With r²SCAN+rVV10 on rescaled r²SCAN geometries, we obtain for Br interstitial migration in orthorhombic titanium disilicide in Cmcm (at rest Br takes a site of Si and pushes that atom out) (remark: not checked against measurements; the lowest interstitial has a host atom off its site, which may take a high barrier to reach; the small cell strains the saddle, raising its energy; one hop wasn't confirmed by a DFT saddle, so a barrier may be higher; a lower path may have been missed; reaching this path from the most stable site may cost more) a migration energy Em within the (010) plane excluding ZPE of 1.59 eV and an activation energy for migration in the (010) plane including r2SCAN zero-point energy of 1.58 eV.